First-principles data

| Compound | Space group | Theory | Colour parameter L* | Color coordinate a* | CIELAB b* | Chroma (C*$_{ab}$) |
|---|---|---|---|---|---|---|
| Cu$_{5}$NiSc$_{6}$ | No. 65 | DFT-r2SCAN | 67 | 6 | 8 | 10 |
| BaAg2Au3 | Cmcm | DFT-r2SCAN | 82 | -3 | 8 | 8 |